DFT results

When Y₃GaSi₃ [#44] is calculated with r²SCAN, the superconducting temperature at other mu star (0.10) is 0.00 K and the superconducting temperature at other mu star (0.16) is 0.00 K.
When NaCaIrH₆ [#216] is calculated with r²SCAN, the strongest Raman line is 837 cm-1, the strongest Raman line percent of area is 52, the strongest Raman line efficiency is 930 ×10⁻⁹ per cm per sr, the total Raman efficiency is 1800 ×10⁻⁹ per cm per sr and the mean electronic permittivity is 3.66.
When Ba₂CoO₄ [#62] is calculated with r²SCAN+U, the percent change of axes for 1 percent of volume (a) is 0.15, the percent change of axes for 1 percent of volume (b) is 0.38 and the percent change of axes for 1 percent of volume (c) is 0.46.
We ran r²SCAN on Ba₃HfRu₂O₉ [#194] (remark: has imaginary modes; may be too low, without LO-TO splitting) and found that its highest phonon frequency is 791 cm-1.
When La2Zr2O5Se2 [I4/mmm] is calculated with HSE06, the electronic permittivity is 5.08, the refractive index is 2.25, the birefringence is 0.086, the reflectance below the gap is 0.148 and the electronic polarisability is 28.5 Å³ per formula unit.
We ran r²SCAN on SrYGa3O7 [Cmm2] and found that its formation energy is -2.67 eV per atom.
We ran r²SCAN+U and HSE06 on Ca₂TiWO₆ [#14] and found that its strongest infrared line is 252 cm-1, its strongest infrared line's intensity is 1714 km/mol, its total infrared intensity is 15320 km/mol and its highest polar longitudinal frequency is 689 cm-1.
When electron transport in InVO₄ [#63] is calculated with r²SCAN+SOC, the Seebeck coefficient at 600 K (doping 1e+18 per cm³) is -763 μV/K, the Seebeck coefficient at 600 K (doping 1e+19 per cm³) is -565 μV/K, the Seebeck coefficient at 600 K (doping 1e+20 per cm³) is -368 μV/K and the Seebeck coefficient at 600 K (doping 1e+21 per cm³) is -183 μV/K.
We ran r²SCAN+SOC on electron transport in BaTa₂O₆ [#55] and found that its Seebeck coefficient at 600 K (doping 1e+18 per cm³) is -694 μV/K, its Seebeck coefficient at 600 K (doping 1e+19 per cm³) is -496 μV/K, its Seebeck coefficient at 600 K (doping 1e+20 per cm³) is -300 μV/K and its Seebeck coefficient at 600 K (doping 1e+21 per cm³) is -124 μV/K.
We ran r²SCAN+U and HSE06 on TlFe₃(SO₄)₂(OH)₆ [#166] and found that its highest polar longitudinal frequency is 3635 cm-1.
When barium tetragermanate-type BaSi₄O₉ [#150] is calculated with r²SCAN, the refractive indices for light polarised (across c) is 1.704 and the refractive indices for light polarised (along c) is 1.667.
We ran r²SCAN+SOC on TlTbS₂ [#166] and found that its undoped carriers of each sign (900 K) is 2.4e+15 per cm³.
When Sr4TiRuO8 [Cmmm] is calculated with r²SCAN, the mean phonon frequency (Sr) is 135 cm-1, the mean phonon frequency (Ti) is 307 cm-1, the mean phonon frequency (Ru) is 267 cm-1 and the mean phonon frequency (O) is 374 cm-1.
We ran HSE06+SOC on p-type transport in ScSe₂ [#12] and found that its Seebeck coefficient at 900 K (doping 1e+18 per cm³) is 469 μV/K, its Seebeck coefficient at 900 K (doping 1e+19 per cm³) is 400 μV/K, its Seebeck coefficient at 900 K (doping 1e+20 per cm³) is 219 μV/K and its Seebeck coefficient at 900 K (doping 1e+21 per cm³) is 104 μV/K.
We ran r²SCAN on CaZn₂(OH)₆·2H₂O [#14] (remark: without LO-TO splitting) and found that its highest zone-center phonon is 3784 cm⁻¹.
We ran HSE06+SOC on electron transport in BaBi₂O₆ [#70] and found that its highest power factor over relaxation time (300 K) is 2.7 ×10¹⁰ W/(m K² s), its highest power factor over relaxation time (600 K) is 7.3 ×10¹⁰ W/(m K² s) and its highest power factor over relaxation time (900 K) is 13 ×10¹⁰ W/(m K² s).
When LaYS₃ [#62] is calculated with r²SCAN (remark: without LO-TO splitting), the highest zone-center phonon is 321 cm⁻¹.
We ran HSE06+SOC on Cd₂TeS [#115] and found that its undoped Seebeck coefficient (600 K) is -612 μV/K and its undoped Seebeck coefficient (900 K) is -426 μV/K.
We ran r²SCAN+SOC on YInSe₂ [#166] (remark: The undoped crystal's own electrons and holes change the coefficient by 10 μV/K or more up to 10¹⁸ per cm³ at 900 K, and the second set's often at heavier doping and lower temperature too. Those values hang on the gap, and on giving electrons and holes the same relaxation time. r2SCAN usually makes a gap too narrow. HSE06 gives these bands a gap of 1.15 eV) and found that its undoped conductivity over relaxation time (a, 600 K) is 0.0015 ×10¹⁸ per Ω m s, its undoped conductivity over relaxation time (a, 900 K) is 0.046 ×10¹⁸ per Ω m s, its undoped conductivity over relaxation time (c, 600 K) is 0.0025 ×10¹⁸ per Ω m s and its undoped conductivity over relaxation time (c, 900 K) is 0.075 ×10¹⁸ per Ω m s.
When HfTiO4 [P1] is calculated with r²SCAN (remark: signs depend on the cell's orientation), the piezoelectric stress coefficient (e21) is 0.52 C/m², the piezoelectric stress coefficient (e22) is 1.15 C/m², the piezoelectric stress coefficient (e23) is 0.67 C/m², the piezoelectric stress coefficient (e24) is 0.01 C/m², the piezoelectric stress coefficient (e25) is -0.03 C/m² and the piezoelectric stress coefficient (e26) is -0.12 C/m².
We ran r²SCAN on Dy2Sn2O7 [Fd-3m] and found that its mean phonon frequency (Dy) is 121 cm-1, its mean phonon frequency (Sn) is 224 cm-1 and its mean phonon frequency (O) is 441 cm-1.
When ZnFeAlO₄ [#74] (at 600 K) is calculated with r²SCAN+U, the frequency below which heat is carried (50%) is 79 cm-1 and the frequency below which heat is carried (90%) is 241 cm-1.
When TbCuS₂ [#14] is calculated with r²SCAN, the highest phonon frequency is 329 cm-1, the highest longitudinal phonon frequency at gamma is 329 cm-1, the mean phonon frequency is 180 cm-1, the Debye temperature of the mean phonon frequency is 345 K, the widest phonon gap is 15 cm-1 and the zero point energy is 33.5 meV/atom.
We ran r²SCAN on Zn₃GaAlSe₆ [#146] (at 300 K) and found that its frequency below which heat is carried in 100 nm grains (50%) is 46 cm-1 and its frequency below which heat is carried in 100 nm grains (90%) is 83 cm-1.
We ran r²SCAN+rVV10 on BiSbTe [Pnma] and found that its volume is 33.1 Å³ per atom.
We ran HSE06 on Bi₂Cu(SeO₃)₄ [#14] and found that its electronic permittivity is 3.82, its refractive index is 1.95, its birefringence is 0.094, its reflectance below the gap is 0.104 and its electronic polarisability is 33.6 Å³ per formula unit.
When InSe₃ [#1] is calculated with r²SCAN and r²SCAN+rVV10, the static dielectric constant is 13.7.
When Ruddlesden-Popper Ba₃Zr₂S₇ [#139] is calculated with r²SCAN+rVV10 and r²SCAN, the electron Frohlich coupling is 1.52, the electron polaron binding is 54 meV, the electron polaron mass is 0.47 m_e, the hole Frohlich coupling is 2.40, the hole polaron binding is 86 meV and the hole polaron mass is 1.5 m_e.
We ran r²SCAN on pyrochlore Y₂Ti₂O₇ [#227] and found that its highest phonon frequency is 813 cm-1, its mean phonon frequency is 345 cm-1, its Debye temperature of the mean phonon frequency is 661 K, its widest phonon gap is 94 cm-1, its zero point energy is 64.1 meV/atom and its isochoric specific heat at 298 K is 0.552 J/(g K).
We ran r²SCAN on SmMg₂H₇ [#92] and found that its strongest Raman line is 622 cm-1, its strongest Raman line percent of area is 15, its strongest Raman line efficiency is 360 ×10⁻⁹ per cm per sr, its total Raman efficiency is 2400 ×10⁻⁹ per cm per sr and its mean electronic permittivity is 5.77.
When the O(1s) photoemission peak of Ba₂VO(PO₄)₂ [#15] (reference: IrO2, in space group 136) is calculated with r²SCAN, the binding energy from the valence band top is 530.65 eV, the binding energy shift is 0.65 eV, the initial state part of the shift is -1.74 eV and the screening part of the shift is 2.39 eV.
We ran r²SCAN on TlPd2Se3 [P-3m1] (remark: without LO-TO splitting) and found that its highest zone-center phonon is 236 cm⁻¹.